At the HSE06 hybrid DFT level, a substitutional zirconium impurity at the aluminum site (Zr$_{\mathrm{Al}}$) in α-Al$_{2}$O$_{3}$ (charge 0, spin 1/2, about C1 symmetry, nucleus: Al with 6 O at 1.83 to 1.98 Å, 3.64 Å from the atom with the most spin) shows a ²⁷Al C$_{Q}$ of -3.16 MHz, a quadrupolar asymmetry parameter η$_{Q}$ of 0.82, a spin density integrated over the atom's Voronoi cell of 0.004 electrons, a l = 0 projected spin population in the atom's PAW sphere of 0.002 electrons, a local p-channel spin population (PAW-sphere projection) of 0.001 electrons and a d contribution to the site's PAW-sphere spin magnetisation of 0.001 electrons. According to DD-PBE0 on HSE06 geometries, a nitrogen monovacancy (V$_{\mathrm{N}}$) in wurtzite AlN (charge -2, spin 1/2, about Cs symmetry, nucleus: Al with 3 N at 1.93 to 1.96 Å, 2.74 Å from the atom with the most spin) has a ²⁷Al C$_{Q}$ of -9.26 MHz and a spin density integrated over the atom's Voronoi cell of 0.071 electrons.